First-principles data

crystal	theory	remark	calculated E_g (insulator) [eV]
GaN with a BeZrO3 overlayer	dielectric-dependent PBE0	a learned potential made the glass	6.055
GaN with a La0.9Ti0.1O1.55 overlayer	dielectric-dependent PBE0	a learned potential made the glass	5.115
amorphous Al0.6Be0.4O1.11N0.12 on 4H-SiC	dielectric-dependent PBE0	a learned potential made the glass	6.856
GaN with a Ga0.9Be0.1O1.05N0.26 overlayer	dielectric-dependent PBE0	a learned potential made the glass	4.040
SiGe3 with a Sc2O3 overlayer	dielectric-dependent PBE0	a learned potential made the glass; this method failed its lab check	5.777
4H-SiC with an Al0.6Pr0.4O1.5 overlayer	dielectric-dependent PBE0	a learned potential made the glass; 4f levels left out	6.178
amorphous Nb0.7La0.3O2.2 on AlGaAs2	dielectric-dependent PBE0	a learned potential made the glass; this method failed its lab check	5.403
Ge with an Al0.7Ti0.3O1.65 overlayer	dielectric-dependent PBE0	a learned potential made the glass; this method failed its lab check	6.057
amorphous B0.8Si0.2O1.6 on 4H-SiC	dielectric-dependent PBE0	a learned potential made the glass	10.384
Si with a La0.8Si0.2O0.97N0.42 overlayer	dielectric-dependent PBE0	a learned potential made the glass; this method failed its lab check	3.722
InGaAs2 with an Al0.5P0.5O1.45N0.36 overlayer	dielectric-dependent PBE0	a learned potential made the glass; this method failed its lab check	7.375
InP with a B0.6Al0.4O1.5 overlayer	dielectric-dependent PBE0	a learned potential made the glass; this method failed its lab check	8.820
GaN with a Ti0.8Si0.2O1.71N0.19 overlayer	dielectric-dependent PBE0	a learned potential made the glass	4.663
InAlAs2 with an Al0.9Ga0.1O1.5 overlayer	dielectric-dependent PBE0	a learned potential made the glass; this method failed its lab check	6.797
monolayer MoS2 with a Ho2O3 overlayer	dielectric-dependent PBE0	a learned potential made the glass; this method failed its lab check; 4f levels left out	5.244
GaN with an Al0.5B0.5O1.09N0.27 overlayer	dielectric-dependent PBE0	a learned potential made the glass	6.955